Computed values

optPBE-vdW gives SnZrO$_{4}$ in #12 an E$_{mix}$ (ref. SnO$_{2}$ and ZrO$_{2}$, both C2/m) of -16.33 meV atom⁻¹.